| Crystal | Symmetry | Method | Remark | Formation energy [eV/atom] |
|---|---|---|---|---|
| NiSnTe₂ | R3̄m | WC | doubtful: it includes the strain energy of another functional's geometry | -0.12 |